conversion of adsorbed CH3OH to adsorbed CH3O plus adsorbed hydrogen on Ru(10-15) covered beforehand by 1.2 DMPD per nm², 1.69 nm² cell, dmpd: 2,4-dimethylpentadienyl by rev-vdW-DF2 (remark: this method missed its lab check on clean surfaces' barriers; the clean surface's cell may differ in width) -> ΔΔE_TS (covered − clean, each vs. gas phase) 0.10 eV
reaction Rh(MeCp)* → Rh(cyclo[C(CH2)CHCHCHCH])* + H* on Rh(211) precovered with 5.6 O per nm², simulation cell of 1.07 nm² in the surface plane by rev-vdW-DF2 (remark: this method missed its lab check on clean surfaces' barriers; the search may have missed a lower arrangement of the layer; it binds differently on the clean surface) -> ΔΔE_TS (covered − clean, each vs. gas phase) 0.87 eV
the reaction Ir(MeCp)(cod)* + O* → Ir(MeCp)* + cyclo[CH(O)CH2CH2CHCHCH2CH2CH]* on Ir(111) precovered with 5.0 O per nm², 1.61 nm² cell, cod: 1,5-cyclooctadiene by RPBE//rev-vdW-DF2 (remark: the clean surface's value is doubtful; DFT didn't follow the whole path; the clean surface's cell may differ in width) -> ΔΔE_TS (covered − clean, each vs. gas phase) 0.30 eV
dissociation of adsorbed Mo((CH3)3CN)2(N(CH3)2)2 into Mo((CH3)3CN)(N(CH3)2)2 and (CH3)3CN, both adsorbed, on molybdenum (321) precovered by 5.4 Al atoms per square nanometre, simulation cell of 1.67 nm² in the surface plane by optB88-vdW//rev-vdW-DF2 (remark: the same calculation in rev-vdW-DF2 missed its lab check on clean surfaces' barriers; the clean surface's value is doubtful) -> ΔΔE_TS (covered − clean, each vs. gas phase) 1.54 eV